* MoIrAl2 (space group P4/nmm): GGA-PBE enthalpy of formation -0.55 eV atom⁻¹
* F5Li3Ni (space group R3m): r²SCAN+U enthalpy of formation -2.82 eV atom⁻¹
* BPdZr (space group F-43m): r²SCAN enthalpy of formation -0.36 eV atom⁻¹
* Mn6PtRu2 (space group I4/mmm): r²SCAN enthalpy of formation -0.26 eV atom⁻¹
* BLi2NNi (space group Cmcm): GGA-PBE enthalpy of formation -0.46 eV atom⁻¹
* AuPSr (space group P6_3/mmc): r²SCAN enthalpy of formation -1.05 eV atom⁻¹
* BiV15 (space group Pm-3m): GGA-PBEsol enthalpy of formation 0.05 eV atom⁻¹
* Ba4Co2I5S4 (space group I4/m): r²SCAN+rVV10 enthalpy of formation -1.70 eV atom⁻¹
* AgCl2Cs (space group P4/mmm): r²SCAN enthalpy of formation -1.38 eV atom⁻¹
* AsCu4Te3 (space group Cmm2): r²SCAN enthalpy of formation -0.01 eV atom⁻¹
* Lu6O13Sr4 (space group P2_1/m): r²SCANh enthalpy of formation -3.56 eV atom⁻¹
* MgAl2Se4 (space group Fd-3m): r²SCAN enthalpy of formation -1.12 eV atom⁻¹
* Pb2Fe4O8·H2O (space group P1): r²SCAN+rVV10 enthalpy of formation -1.43 eV atom⁻¹
* AuLi5O4 (space group I-4): r²SCANh enthalpy of formation -1.60 eV atom⁻¹
* Ag3AuTe2 (space group Pc): r²SCAN+rVV10 enthalpy of formation -0.05 eV atom⁻¹
* Pb(IO3)2 (lead(II) iodate) (space group Aea2): GGA-PBE enthalpy of formation -0.54 eV atom⁻¹ [measured: Pb(IO3)2 (phase not stated): formation enthalpy -489 kJ/mol, or -0.563 eV/atom]